crystal & symmetry & case & functional & r2SCAN-calculated adsorption energy E_ads for CO [eV] \\
\hline
zirconium gallium bismuth nitride Zr3GaBiN2 & P2_1/m, #11 & (001) surface plane, slab: large & r2SCAN meta-GGA & -0.59 \\
titanium tantalum gallium carbide Ti2TaGa2C2 & P-3m1, #164 & (0001) surface plane, slab: large & r2SCAN meta-GGA & -0.57 \\
tantalum gallium carbide Ta2Ga2C & P6_3/mmc, #194 & (0001) surface plane, slab: large & r2SCAN meta-GGA & -0.96 \\
KBa7Ni9Ru3Zn4GeAs15 & Pmm2, #25 & (001) surface plane & r2SCAN meta-GGA & -0.21 \\
Ag5Hf2F13 & C2/m & (20-1) surface, slab: large & r2SCAN meta-GGA & -1.03 \\
sodium iridium silicide NaIr2Si2 & P4/nmm, #129 & (001) surface plane & r2SCAN meta-GGA & -1.91 \\